First-principles data

GGA-PBEsol gives ordered FeRh3Al1.5Ga0.5 (space group I4mm, #107) an energy of mixing from FeRh3Al2 and FeRh3Ga2 in the P4/mmm structure of -0.262 meV/atom, a Poisson's ratio (Hill average) of 0.306, a longitudinal speed of sound in a polycrystal of 6.096 km/s, a transverse speed of sound in a polycrystal of 3.222 km/s and an elastic Debye temperature of 454.8 K.